## amorphous S0.85As0.09Se0.06
r2SCAN with HSE06's shift results
remark: a learned potential made the glass; this method failed a lab check: Tauc gap, between like materials
calculated Tauc optical gap: 2.211 eV

## amorphous Se0.71Ge0.29
r2SCAN+rVV10 results
remark: a learned potential made the glass; this method failed its lab check; its conductivities tend to be low
Allen–Feldman (AF) thermal conductivity at T = 300 K: 0.142 W/(m·K)
α(300 K): 0.114 mm²/s

## amorphous Ge0.42Te0.31As0.17Sb0.1
r2SCAN+rVV10 results
remark: a learned potential made the glass; this method failed its lab check; its conductivities tend to be low
Allen–Feldman (AF) thermal conductivity at T = 300 K: 0.171 W/(m·K)
α(300 K): 0.124 mm²/s

## amorphous O-Zr-Al (18.2 at.% Zr and 18.2 at.% Al, balance O), C_{i} center, average over sites
hybrid DFT (HSE06) results
remark: this method failed its lab check; a learned potential made the glass
transition level ε(4+/3+) measured from the VBM: 3.64 eV
transition level ε(4+/3+) measured down from the CBM: 1.63 eV
transition level ε(3+/2+) measured from the VBM: 1.89 eV
transition level ε(3+/2+) measured down from the CBM: 3.38 eV
transition level ε(2+/1+) measured from the VBM: 3.54 eV
transition level ε(2+/1+) measured down from the CBM: 1.74 eV

## amorphous O-Zr (33.3 at.% Zr, balance O), La_{Zr} center, average over sites
hybrid DFT (HSE06) results
remark: this method missed its lab check; a learned potential made the glass
ε_vert(0→-1) − E_VBM: 2.67 eV
E_CBM − ε_vert(0→-1): 2.53 eV

## amorphous Hf39La26Al24Ta11 oxide
r2SCAN+rVV10 results
remark: a learned potential made the glass; this method failed its lab check; its conductivities tend to be low
thermal conductivity (Allen-Feldman, 600 K): 0.907 W/(m·K)

## amorphous Se0.49Ge0.28S0.23
r2SCAN+rVV10 results
remark: a learned potential made the glass
electronic contribution to the dielectric constant: 5.48
static dielectric constant (electronic + ionic): 7.34

## amorphous Si65Al23Ba12 oxynitride with 19% N
r2SCAN+rVV10 results
remark: a learned potential made the glass; this method failed its lab check; its conductivities tend to be low
thermal conductivity (Allen-Feldman, 600 K): 1.08 W/(m·K)

## amorphous Al0.39Ta0.36Ti0.25O1.98
r2SCAN+rVV10 results
remark: a learned potential made the glass
isochoric specific heat capacity from harmonic phonons at 500 K: 0.536 J/(g K)
isochoric specific heat capacity from harmonic phonons at 600 K: 0.560 J/(g K)

## amorphous Ta0.54Hf0.25Zr0.21O2.27
r2SCAN+rVV10 results
remark: a learned potential made the glass
density ρ: 7.63 g/cm³

## amorphous silicon barium oxynitride (Si0.75Ba0.25O0.683N0.711)
r2SCAN+rVV10 results
remark: a learned potential made the glass; this method failed its lab check; its conductivities tend to be low
thermal conductivity (Allen-Feldman, 600 K): 0.838 W/(m·K)

## amorphous Nb0.62Bi0.38O2.12
r2SCAN+rVV10 results
remark: a learned potential made the glass
isochoric specific heat capacity from harmonic phonons at 500 K: 0.409 J/(g K)
isochoric specific heat capacity from harmonic phonons at 600 K: 0.421 J/(g K)